DFT results

Compound  Space group  System  Method  Remark  Result
GaAlO₃  Pm3̄m, cubic  -  r2SCAN  -  density of states within about 0.2 eV of the Fermi level 0.352 states/eV per atom; shear modulus (Hill average) 74.90 GPa; Young's modulus (Hill average) 199.1 GPa; elastic constant C11 300.9 GPa; elastic constant C12 140.2 GPa; elastic constant C44 71.49 GPa
FeNbSe₄  P6̄m2, hexagonal  -0.75% [112̄0] uniaxial strain  LDA  -  density of states within about 0.2 eV of the Fermi level 0.718 states/eV per atom; spin polarisation near the Fermi level -16.21 %; largest spin moment on one atom 1.478 μB
ZrReS₄  P6̄m2, hexagonal  (0001) biaxial strain, ε∥ = +1%, ε⊥ = 0  PBE+D3(BJ)  -  density of states within about 0.2 eV of the Fermi level 0.575 states/eV per atom; energy relative to the unstrained cell 2.508 meV/atom; mean in-plane stress, positive in tension 2.291 GPa
WC-type niobium nitride  P6̄m2, hexagonal  -  r2SCAN+SOC  -  density of states within about 0.2 eV of the Fermi level 0.082 states/eV per atom
ZnGeNAs  P3m1, trigonal  under 2.5 GPa  SCAN  -  density of states within about 0.2 eV of the Fermi level 0.497 states/eV per atom
GeSi₃C₆  Cm, monoclinic  -  PBEsol+D3  -  density of states within about 0.2 eV of the Fermi level 0.163 states/eV per atom
CuZr  Pm3̄m, cubic  biaxially strained by -1.5% in the (111) plane  PBE  doubtful  density of states within about 0.2 eV of the Fermi level 1.251 states/eV per atom
Ta₂Nb₂CN₃  P3m1, trigonal  biaxially strained by +1% in the (0001) plane  PBE  -  density of states within about 0.2 eV of the Fermi level 0.270 states/eV per atom; energy relative to the unstrained cell 4.477 meV/atom; mean in-plane stress, positive in tension 6.750 GPa